Computed values

Calculations on rock-salt magnesium sulphide (anion: S) with HSE06 yield a reaction energy for hydrolysis to H2S of -0.26 eV per H₂O.
With r²SCAN+rVV10, we obtain for Ba2P2S6 (barium hexathiohypodiphosphate) (P2_1/c) (anion: S) a reaction energy for hydrolysis to H2S of -0.47 eV per H₂O.